DFT results

Within PBEsol, a neutral vacant tungsten site (Va_W) in Mo₅N₆W in R32 (48-atom cell, chemical potentials of the pure elements) is found to have a defect formation enthalpy ΔHf of -0.98 eV.
Within PET-OMat-S (machine-learned potential), a neutral vacant zinc site (Va_Zn) in CNi₆Zn₂ in Fm-3m (36-atom cell, chemical potentials of the pure elements) is found to have a defect formation enthalpy ΔHf of 2.16 eV.
A neutral Ti vacancy (site 2 of 2) in Hf3Ti2VN6 in P3m1 (48-atom cell, from the pure elements) was studied in PBEsol (remark: doubtful: the cells may differ in a second way, such as a distortion that only some of them made, so their differences needn't come from the stated change), where its defect formation enthalpy ΔHf equals 3.58 eV.
Within PET-MAD-S 1.6+D3(BJ) (machine-learned potential), a neutral Sb-on-As antisite (site 1 of 6) in GaAl6As6Sb in R3m (42-atom cell, from the pure elements) is found to have a defect formation enthalpy ΔHf of 0.63 eV.
Within r2SCAN, a neutral C vacancy in Zr3AlC in Cmcm (30-atom cell, from the pure elements) is found to have a defect formation enthalpy ΔHf of 2.83 eV.
Within PET-OMat-S (machine-learned potential), a neutral V-on-Pd antisite in VPt6Pd in P4/mmm (32-atom cell, from the pure elements) is found to have a defect formation enthalpy ΔHf of -1.30 eV.
A neutral Zn vacancy (12-fold site) in MgCu3Zn9 in P-1 (26-atom cell, from the pure elements) was studied in HSE06 (remark: doubtful: it includes the strain energy of another functional's geometry), where its defect formation enthalpy ΔHf equals 0.46 eV.
Within BEEF-vdW, a neutral O vacancy (site 3 of 4) in BaAl4O7 in C2/c (48-atom cell, from the pure elements) (remark: doubtful: it includes the strain energy of another functional's geometry) is found to have a defect formation enthalpy ΔHf of 6.00 eV.
A neutral bromine interstitial (Brᵢ) in AsBr₆CdTl in P312 (27-atom cell, chemical potentials of the pure elements) was studied in PBEsol, where its defect formation enthalpy ΔHf equals 0.86 eV.
A neutral oxygen interstitial (Oᵢ) in MgO₃Sn₂ in Pmmn (24-atom cell, chemical potentials of the pure elements) was studied in MACE-MPA-0+D3(BJ) (machine-learned potential), where its defect formation enthalpy ΔHf equals -2.80 eV.
Within HSE06, a neutral chlorine interstitial (Clᵢ) in Cl₆KNa₂Sb in R3 (30-atom cell, chemical potentials of the pure elements) (remark: doubtful: it includes the strain energy of another functional's geometry) is found to have a defect formation enthalpy ΔHf of 0.89 eV.
Neutral oxygen at an interstitial site (Oᵢ) in Ga₂GePd₈ in Immm (33-atom cell, chemical potentials of the pure elements) was studied in r2SCAN, where its defect formation enthalpy ΔHf equals -0.48 eV.
Within r2SCAN, a neutral Cu interstitial in ScMnF5 in C2/c (28-atom cell, from the pure elements) is found to have a defect formation enthalpy ΔHf of 2.88 eV.
Within r2SCAN, a neutral gold-on-aluminum antisite (Au_Al) (8-fold site) in Al₃Au₈La₃ in P-1 (28-atom cell, chemical potentials of the pure elements) is found to have a defect formation enthalpy ΔHf of 0.90 eV.
Within MACE-MPA-0 (machine-learned potential), a neutral vacant zinc site (Va_Zn) (13-fold site) in Ag₂NiZn₅ in I4/mmm (32-atom cell, chemical potentials of the pure elements) (remark: doubtful: it relaxed to a cell whose proportions differ from the given one's by over 8%) is found to have a defect formation enthalpy ΔHf of 0.32 eV.
A neutral vacant nickel site (Va_Ni) (next to 8 Ni and 4 Pt) in FeNi₁₂Pt₃ in I4/mmm (32-atom cell, chemical potentials of the pure elements) was studied in r2SCAN, where its defect formation enthalpy ΔHf equals 1.25 eV.